{"formula": "Pt6STe5", "sg": "Cm", "case": "+1.8% shear strain between [100] and [010]", "xc": "PBEsol", "density of states within about 0.4 eV of the Fermi level [states/eV per atom]": 0.466, "energy relative to the unstrained cell [meV/atom]": 0.697, "shear stress [GPa]": 0.582}
{"formula": "ZrGe2N4", "sg": "R3m, rhombohedral", "xc": "PET-MAD-S 1.6 (machine-learned potential)", "volume [Å³/atom]": 11.3}
{"formula": "BaPd2P2", "sg": "P4/mmm, tetragonal", "xc": "PBE", "energy of formation [eV/atom]": -0.83}
{"formula": "ordered In0.5Al0.5N", "sg": "P3m1, trigonal", "case": "+2% [0001] uniaxial strain", "xc": "PBE", "remark": "without LO-TO splitting", "top optical phonon [cm-1]": 669}
{"formula": "ordered Ge0.5Si0.5O2", "sg": "P-6m2, hexagonal", "case": "P = 4 GPa", "xc": "r2SCAN", "change in volume [%]": -2.667}
{"formula": "Pd3Ni4", "sg": "R-3m, rhombohedral", "case": "FM state", "xc": "PBEsol", "density of states within about 0.4 eV of the Fermi level [states/eV per atom]": 1.480, "spin polarisation near the Fermi level [%]": -57.57, "largest spin moment on one atom [μB]": 0.769}
{"formula": "CuGe2N3", "sg": "Cmc21", "case": "-1.6% biaxial strain in the (001) plane", "xc": "PBE", "density of states within about 0.4 eV of the Fermi level [states/eV per atom]": 0.039, "energy relative to the unstrained cell [meV/atom]": 6.748, "mean in-plane stress, positive in tension [GPa]": -5.351}
{"formula": "ordered NaCl0.5I0.5", "sg": "R-3m, rhombohedral", "case": "cell parameters taken from Ag2ClI", "xc": "PBEsol", "theoretical band gap [eV]": 3.26}
{"formula": "CuCd3Zn4O8", "sg": "Cm, monoclinic", "xc": "RPBE", "theoretical band gap [eV]": 0.00}
{"formula": "cesium sodium lanthanum chloride (Cs2NaLaCl6)", "sg": "P4/mmm, tetragonal", "case": "P = 8 GPa", "xc": "r2SCAN", "remark": "doubtful", "hole mass (harmonic mean over directions) [m_e]": 3.472}
{"formula": "Al4P2AsSb", "sg": "Pmm2", "xc": "PBEsol", "remark": "without LO-TO splitting", "top optical phonon [cm-1]": 399}
{"formula": "Ga2AlN3", "sg": "Immm, orthorhombic", "case": "-0.5% [001] uniaxial strain", "xc": "r2SCAN", "mean electron mass [m_e]": 0.30}